1. self-trapped holes (a peroxide at charge +2) in amorphous In-Zn oxide (In:Zn = 1:2), on atoms within a few Å of an O site at the top of the valence band, originally bonded to Zn at 1.89 Å, Zn at 2.00 Å, In at 2.17 Å, In at 2.51 Å: DD-PBE0 (remark: a learned potential made the glass; not checked against measurements, and a related check on crystals missed; a single hole may be bound too weakly; one site in one model; includes a lasting rearrangement of the glass) transition level below conduction band (+2/+1) 1.39 eV, transition level above valence band (+2/+1) 1.30 eV
2. bare TiN(100) surface, RuO4 adsorbed on a full inhibitor layer of acetylacetone (enol) (bound by Hacac → C5H7O2* + ½ H2; 3.4 per nm²), supercell area of 1.78 nm²: r²SCAN+rVV10 (remark: not checked against measurements; it binds more strongly between the inhibitors; its electronic state is in doubt; the adsorbed precursor is ionized, so this holds only at about one per cell) molecular adsorption energy (negative if bound) -1.64 eV
3. the reaction Ru(C6H6)(tmm)(g) + 8 O3(g) → Ru(s) + C6H6(g) + 4 CO2(g) + 3 H2(g) + 8 O2(g), tmm: trimethylenemethane: ωB97M(2) with measured sublimation enthalpies (remark: the same calculation in ωB97M-V missed its lab check) reaction enthalpy at 298 K -32.57 eV
4. dried amorphous SiO2, with strained, exposed Si and 1.4 free OH per nm², C atom (bonded to 2 H, N and C; one of 4 alike) of intact adsorbed Hf(NEtMe)4, coverage 0.69 per nm²: r²SCAN on r²SCAN+rVV10 geometries (remark: one small patch, and a learned potential made the glass; the surface is metastable, as it has a lower form; at best metastable, as a reacted form is lower) Bader charge of C (ground state) 0.37 e, Bader charge of C (with the core hole, counting its charge) -0.74 e, adsorbate's gain of Bader electrons with the core hole (which overstates the charge transfer) 0.08, range of the initial-state C 1s shifts over the like atoms (highest less lowest) 0.36 eV
5. amorphous HfO2 with 6.7 OH per nm², reaction Hf(NMe2)4 → HfC8H24N4(H)* (in which the surface's O-H bond parts, with what it took from the surface in brackets; Hf(NMe2)4 = tetrakis(dimethylamido)hafnium) at a full inhibitor layer of 1,2,4-triazole (bound by triazole + OH* → C2H2N3* + H2O; 4.2 per nm²), 1.19 nm² cell, gas at 10 Pa: transition-state theory on HSE06-D3(BJ)//r²SCAN+rVV10 (remark: not checked against measurements; one patch of a glass that a learned potential made; the product can fall back, so it assumes a further step that takes 1 s; with estimated vibrations) log10 of the net rate per site in s⁻¹, ignoring competing reactions (150 °C) 0.7, log10 of the net rate per site in s⁻¹, ignoring competing reactions (250 °C) -3.4, log10 of the net rate per site in s⁻¹, ignoring competing reactions (350 °C) -6.2
6. C [Fd-3m], Ba on C's site, neutral, 1e20 defects/cm³: PBEsol (partly with r²SCAN force constants) + T-matrix and Boltzmann transport (remark: the same calculation in r2SCAN missed its lab check; from a small supercell, whose images affect the defect strongly) lattice thermal conductivity at 300 K (with only the defect's mass change) 514 W/(m K), lattice thermal conductivity at 300 K (with only the defect's force-constant change) 727 W/(m K)
7. gas-phase reaction PH2(OEt) → PH2 + OEt: ωB97M-V//PBE0-D3(BJ) (remark: not checked against measurements) bond dissociation enthalpy at 298 K 332.9 kJ/mol, Gibbs energy of reaction at 298 K and 1 bar 279 kJ/mol, Gibbs energy of reaction at 500 K and 1 bar 242 kJ/mol, Gibbs energy of reaction at 700 K and 1 bar 205 kJ/mol
8. gas-phase reaction SnH3(SiH3) → SnH2(SiH3) + H: a collision-limit estimate on PBE0-D3(BJ) (remark: not checked against measurements) log10 of an upper bound on the high-pressure rate constant in s⁻¹ (200 °C) -15.7, log10 of an upper bound on the high-pressure rate constant in s⁻¹ (300 °C) -10.0, log10 of an upper bound on the high-pressure rate constant in s⁻¹ (400 °C) -5.9